Calculated properties

crystal; space group; system; theory; remark; result
Mg3Y3CuZnGa; No. 143; neutral vacant magnesium site (VMg), 27-atom supercell; r²SCAN; -; D(E) averaged from about 0.4 eV below to about 0.4 eV above E_F 0.723 states/eV per atom
MgMnAu2; No. 123; rhenium on the manganese site (ReMn), substitution level 1/8; GAM; doubtful; "D(E) averaged from about 0.4 eV below to about 0.4 eV above E_F 0.451 states/eV per atom; degree of spin polarisation around E_F -15.64 %; net μ_spin per cell 29.02 Bohr magnetons; largest local spin magnetic moment μ_spin 4.107 Bohr magnetons"
MoRu3Al2; No. 123; germanium on the aluminum site (GeAl), substitution level 1/8; GGA-PBEsol; -; D(E) averaged from about 0.4 eV below to about 0.4 eV above E_F 0.591 states/eV per atom
Ti3Ru4Al; No. 69; -; GGA-PBEsol; -; D(E) averaged from about 0.4 eV below to about 0.4 eV above E_F 0.443 states/eV per atom
SrRh2SiGe; Cmme; -; HSE12s; -; D(E) averaged from about 0.4 eV below to about 0.4 eV above E_F 0.376 states/eV per atom
WRu4Al3; No. 139; neutral vacant aluminum site (VAl) (site 2 of 2), 32-atom supercell; r2SCAN+D3(BJ); -; D(E) averaged from about 0.4 eV below to about 0.4 eV above E_F 0.512 states/eV per atom
Zr3C2Si; No. 194; germanium on the silicon site (GeSi), substitution level 1/8; BEEF-vdW; -; D(E) averaged from about 0.4 eV below to about 0.4 eV above E_F 0.295 states/eV per atom
Mn4Pd3Ni; No. 69; -; GGA-PBEsol; -; "D(E) averaged from about 0.4 eV below to about 0.4 eV above E_F 0.597 states/eV per atom; degree of spin polarisation around E_F -40.29 %; largest local spin magnetic moment μ_spin 3.805 Bohr magnetons"
Si4CSn3; No. 8; -; r²SCAN; doubtful; D(E) averaged from about 0.4 eV below to about 0.4 eV above E_F 0.277 states/eV per atom
Ti2Pt9Pd; No. 123; copper on the platinum site (CuPt) (site 3 of 4), substitution level 1/18; HSE; -; D(E) averaged from about 0.4 eV below to about 0.4 eV above E_F 0.501 states/eV per atom
Ti2Si; No. 140; -; mBEEF; -; D(E) averaged from about 0.4 eV below to about 0.4 eV above E_F 0.574 states/eV per atom
Hf9Re4O3; No. 194; neutral hafnium antisite on the rhenium site (HfRe) (next to 6 Hf and 6 Re), 32-atom supercell; r²SCAN; -; D(E) averaged from about 0.4 eV below to about 0.4 eV above E_F 0.544 states/eV per atom
CoPt7; Fm-3m; -; SCAN; -; "D(E) averaged from about 0.4 eV below to about 0.4 eV above E_F 1.287 states/eV per atom; degree of spin polarisation around E_F -32.66 %; largest local spin magnetic moment μ_spin 2.351 Bohr magnetons"
MgLa12In3; No. 123; hafnium on the lanthanum site (HfLa) (site 2 of 5), dopant: Hf, 4.17%; GGA-PBEsol; doubtful: a reported test of magnetic order or of stability may not show what is said of it; D(E) averaged from about 0.4 eV below to about 0.4 eV above E_F 1.226 states/eV per atom
MgScMoO4; Imma; -; rev-vdW-DF2; -; D(E) averaged from about 0.4 eV below to about 0.4 eV above E_F 0.380 states/eV per atom
YRh2GaSi; No. 129; neutral vacant silicon site (VSi), 30-atom supercell; GGA-PBEsol; -; D(E) averaged from about 0.4 eV below to about 0.4 eV above E_F 0.526 states/eV per atom
rock-salt GaTe; -; indium on the gallium site (InGa), substitution level 1/27; HSE; doubtful; D(E) averaged from about 0.4 eV below to about 0.4 eV above E_F 0.430 states/eV per atom
HfTa4Nb2C7; P-1; neutral H interstitial, 28-atom cell; GGA-PBEsol; -; D(E) averaged from about 0.4 eV below to about 0.4 eV above E_F 0.282 states/eV per atom
NbSnS3Se; No. 6; -; r2SCAN+D3(BJ); -; D(E) averaged from about 0.4 eV below to about 0.4 eV above E_F 0.353 states/eV per atom
CoNiCu2; No. 160; neutral vacant nickel site (VNi), 36-atom supercell; GGA-PBEsol; -; "D(E) averaged from about 0.4 eV below to about 0.4 eV above E_F 0.878 states/eV per atom; degree of spin polarisation around E_F -56.96 %; net μ_spin per cell 19.3 Bohr magnetons; largest local spin magnetic moment μ_spin 1.722 Bohr magnetons"
ScFe2CP; No. 63; titanium on the scandium site (TiSc), substitution level 1/6; r²SCAN; -; D(E) averaged from about 0.4 eV below to about 0.4 eV above E_F 0.532 states/eV per atom
ordered LaIn1.5Al0.5; No. 69; -; optB88-vdW; -; D(E) averaged from about 0.4 eV below to about 0.4 eV above E_F 0.580 states/eV per atom
TaRhSi; No. 62; titanium on the tantalum site (TiTa), substitution level 1/8; HSE; doubtful: the average over energy may be far from the value at the Fermi level itself, and can even change the other way; D(E) averaged from about 0.4 eV below to about 0.4 eV above E_F 0.260 states/eV per atom
K3Na3Nb8P5O35; No. 155; fluorine on the oxygen site (FO) (site 6 of 7), substitution level 1/35; HSE; doubtful: the average over energy may be far from the value at the Fermi level itself, and can even change the other way; D(E) averaged from about 0.4 eV below to about 0.4 eV above E_F 0.117 states/eV per atom